DFT results

- N vacancy near the interface of SiO2 deposited on the polar faces of GaN, d = 3.2 Å from interface 2 into GaN, (000-1) N-face of GaN abutting SiO2, NN: 4 Ga: HISS (remark: one site in one model; a metastable level in HSE06; not converged with the cell's size; the same calculation in HSE06 missed its lab check) Et − Ev (+3/+2), GaN 1.27 eV, Et − Ev (+2/+1), GaN 1.16 eV
- N-vacancy–2H complex near the interface of a Si3N4 overlayer on the polar GaN faces, 1.4 Å inside GaN from interface 1, Si3N4/GaN on the (0001) Ga face: DFT (r2SCAN) (remark: one site in one model; the passivant doesn't stay bonded at the defect; its depth differs with its charge; the same calculation in HSE06 missed its lab check) Et − Ev (+3/+1), GaN 1.35 eV
- S on N's site with added H near the interface of Al2O3 on GaN(0001), 4.1 Å inside GaN from interface 1, Al2O3/GaN on the (0001) Ga face: TASK (remark: one site in one model; one charge is only metastable; its depth differs with its charge; the same calculation in HSE06 missed its lab check) Et − Ev (+2/+1), GaN 3.81 eV
- O interstitial near the Al2SiO5/GaN(0001) interface, 5.4 Å into the GaN from interface 2, the N face, (000-1), of GaN against Al2SiO5, bonded to 4 Ga at charge +2, bonded to 3 Ga at charge -2: hybrid DFT (HSE06) (remark: one site in one model; includes a wider rearrangement of the stack; the defect moves or rebonds away from this site; this method missed its lab check) Et − Ev (+2/+1), GaN 1.49 eV, conduction band minimum of GaN minus the (+2/+1) charge transition level 1.72 eV, +2/+1 trap level above the valence band edge of amorphous Al2SiO5 2.44 eV, trap level (+2/+1) below EC of a-Al2SiO5 3.28 eV, Et − Ev (+1/0), GaN 1.59 eV, conduction band minimum of GaN minus the (+1/0) charge transition level 1.62 eV
- H interstitial near the HfO2/GaN(0001) interface, HfO2/GaN(000-1) (N face) interface 2, 0.1 Å into the GaN, 1 N bonded at q = +1, 2 Hf bonded at q = -1: hybrid DFT (HSE06) (remark: one site in one model; this method missed its lab check) Et − Ev (+1/-1), GaN 2.91 eV, conduction band minimum of GaN minus the (+1/-1) charge transition level 0.30 eV, +1/-1 trap level above the valence band edge of amorphous HfO2 3.60 eV, trap level (+1/-1) below EC of a-HfO2 1.95 eV
- interstitial H near the pseudomorphic Al0.5Ga0.5N/GaN(0001) interface, defect 2.7 Å deep in GaN from interface 1, gallium face (0001) in contact with Al0.5Ga0.5N, attached to 1 N when its charge is +1 and 3 Ga when it is -1: HISS (remark: one site in one model; a metastable level in HSE06; its depth differs with its charge; the same calculation in HSE06 missed its lab check) Et − Ev (0/-1), GaN 2.41 eV
- O on N's site with added H near the interface of pseudomorphic Al0.25Ga0.75N on GaN(0001), 4.2 Å inside GaN from interface 1, Al0.25Ga0.75N/GaN on the (0001) Ga face: HISS (remark: one site in one model; the passivant doesn't stay bonded at the defect; the same calculation in HSE06 missed its lab check) Et − Ev (+2/0), GaN 2.76 eV